PBE run on AsNb2P (space group Imm2, orthorhombic), (0 1 0) facet, 6.8 Å thick (remark: doubtful: it includes the strain energy of another functional's geometry) finished: surface energy per unit area = 2.35 J/m²
PBE run on La2PtAlSi2 (space group Imm2), (100) surface, 8.5 Å film finished: surface energy per unit area = 1.21 J/m²
PET-MAD-S 1.6 (machine-learned potential) run on CdHgTe2 (space group R3m, rhombohedral), (11-20) facet, 7.1 Å thick finished: surface energy per unit area = 0.26 J/m²
r2SCAN+D3(BJ) run on BiLi3 (space group P6_3/mmc, hexagonal), (0001) facet, 8.5 Å thick (remark: doubtful: it includes the strain energy of another functional's geometry) finished: surface energy per unit area = 0.48 J/m²
SevenNet-0 (machine-learned potential) run on AsGa2P (space group P3m1, trigonal), (11-20) facet, 3.9 Å thick finished: surface energy per unit area = 0.48 J/m²
r2SCAN run on LaCu2InO4 (space group C2/m), (010) surface, 5.5 Å film finished: surface energy per unit area = 0.81 J/m²
PBE run on ZrAgZnC2 (space group I-4m2), (100) surface, 8.1 Å film finished: surface energy per unit area = 0.71 J/m²
r2SCAN run on Ge5SiTa3 (space group C2, monoclinic), (0 0 1) facet, 6.8 Å thick (remark: doubtful: it includes the strain energy of another functional's geometry) finished: surface energy per unit area = 1.88 J/m²